| Compound | System | Theory | Remark | Result |
|---|---|---|---|---|
| vacuum-separated ZrO2 (101) slab containing 6 cation planes and constructed from the tetragonal structure (space group P42/nmc) | indexed on a 3.6 × 3.6 × 5.2 Å cell, with 2 H2O taken up on each face, doped with 2 Gd for Zr and 1 O vacancy per 45 Å² cell, dopants in the second cation layer | one-shot HSE06 on r2SCAN+rVV10 orbitals and geometries | not checked against measurements; includes a lasting rearrangement of the host | ΔE_sol (host + bixbyite Gd2O3 → doped host + monoclinic ZrO2) -0.379 eV per Gd |
| isolated slab with 6 metal-atom layers built from bulk P21/c Hf0.5Zr0.5O2 in the (-111) orientation | Hf and Zr in alternate planes, with 2 H2O taken up on each face, doped with 2 Gd for Hf and 1 O vacancy per 44 Å² cell, dopants in the middle layers | one-shot HSE06 on r2SCAN+rVV10 orbitals and geometries | not checked against measurements | ΔE_sol (host + bixbyite Gd2O3 → doped host + monoclinic HfO2) 0.729 eV per Gd |
| vacuum-separated HfO2 (001) slab containing 6 cation planes and constructed from the antipolar orthorhombic structure (space group Pbca) | hkl for a 10.0 × 5.2 × 5.0 Å cell, bare, 2 × (Hf → Gd) and 1 V_O per 52 Å² cell, dopants mid-slab | one-shot HSE06 on r2SCAN+rVV10 orbitals and geometries | not checked against measurements; includes a rearrangement of a face | ΔE_sol (host + bixbyite Gd2O3 → doped host + monoclinic HfO2) 0.336 eV per Gd |